Computed values

According to PBE+D3(BJ), WMoS2Se2 (P-6m2) (+0.75% uniaxial strain along [1-100]) (remark: doubtful) has a static dielectric constant ε0 of 13.3.

At the LDA level, Y₂PTe₂S (P3̄m1) shows a density of states within about 0.2 eV of the Fermi energy of 1.081 states/eV per atom.

According to HSE03, TaV2MoCN3 (P3m1) has a calculated Eg of 0.00 eV.

According to PBEsol, a sheet of BiSbSe3 (+1.2% biaxial strain in its plane) has a VBM depth below vacuum of 5.85 eV.

At the PBEsol level, Ni2InSb (Pmn21) (-2% uniaxial strain along [010]) shows a lattice constant a of 3.856 Å, a cell parameter along the b axis of 5.976 Å, a unit-cell parameter c of 5.565 Å, a density of 9.166 g/cm³, an average nearest-neighbour interatomic distance of 2.547 Å and a shortest Sb–X distance (X in the first shell) of 2.492 Å.

According to LDA, Ca₂Cu₃O₄Cl₂ (I4/mmm) has a magnetic moment of 0.04 μ_B/atom.

According to HSE06@PBE, sinoite (Si₂N₂O) has a calculated Eg of 6.50 eV.

At the PBEsol level, In8PAs7 (I-42m) (at 1 GPa) shows a lattice constant a of 6.034 Å, a unit-cell parameter c of 24.10 Å, a density of 5.579 g/cm³, an average nearest-neighbour interatomic distance of 2.597 Å, a shortest P–X distance (X in the first shell) of 2.552 Å and a maximum first-shell bond length around phosphorus of 2.552 Å.